DFT results

r2SCAN + transition-state theory with r2SCAN vibrations predicts that the Ir adatom on Si-terminated MnP-type IrSi(011) (ideal cut, lowest-energy termination) (remark: this method missed its lab check on pure metals' adatoms; the perfect crystal would probably distort at 0 K; uses lower magnetic states in which it wasn't relaxed; the crystal distorts easily, so it may depend on the cell; may not be converged with the cell's size) has a base-10 logarithm of the surface mass-transport coefficient δD in cm³ s⁻¹ across [100] at 100 °C, stoichiometric material of -44.4, a base-10 logarithm of the surface mass-transport coefficient δD in cm³ s⁻¹ across [100] at 300 °C, stoichiometric material of -32.5 and a base-10 logarithm of the surface mass-transport coefficient δD in cm³ s⁻¹ across [100] at 400 °C, stoichiometric material of -29.2.